First-principles data

r2SCAN with HSE06's shift predicts that amorphous Y-Zr-Hf-O (cation ratio Y:Zr:Hf = 43:43:14) (remark: a learned potential made the glass) has a calculated Tauc gap of 5.21 eV and a n(633 nm) of 2.089.
r2SCAN with HSE06's shift predicts that amorphous germanium-antimony-selenium (16 at.% Ge, 27 at.% Sb and 57 at.% Se) (remark: a learned potential made the glass; this method failed a lab check: Tauc gap, between like materials) has a calculated Tauc gap of 1.16 eV.
r2SCAN gives amorphous Zn-Ga-In-Zr-O (cation ratio Zn:Ga:In:Zr = 52:23:19:6) (remark: a learned potential made the glass) a total dielectric constant (electronic + ionic) of 14.5.
r2SCAN predicts that amorphous Ti-Hf-Ta-O (cation ratio Ti:Hf:Ta = 40:30:30) (remark: a learned potential made the glass) has a total dielectric constant (electronic + ionic) of 21.3.
r2SCAN with HSE06's shift predicts that amorphous Zr-Ti-Al-O (cation ratio Zr:Ti:Al = 42:38:20) (remark: a learned potential made the glass) has a calculated Tauc gap of 4.40 eV and a n(633 nm) of 2.188.
r2SCAN with HSE06's shift predicts that amorphous Si-Sr-Al-O (cation ratio Si:Sr:Al = 50:27:23) (remark: a learned potential made the glass) has a calculated Tauc gap of 6.10 eV and a n(633 nm) of 1.596.
r2SCAN+rVV10 predicts that amorphous Ti-Al-Si-O (cation ratio Ti:Al:Si = 73:18:9) (remark: a learned potential made the glass) has a density of 3.590 g/cm^3, a Young modulus of 119 GPa, an average cation CN of 5.21, an average bond length of 1.892 angstrom and an energy of formation of -3.23 eV/atom.
r2SCAN+rVV10 predicts that amorphous HZO (Hf:Zr = 62:38) (remark: a learned potential made the glass) has a density of 7.869 g/cm^3, a Young modulus of 141 GPa, an average cation CN of 6.45, an average bond length of 2.116 angstrom and an energy of formation of -3.69 eV/atom.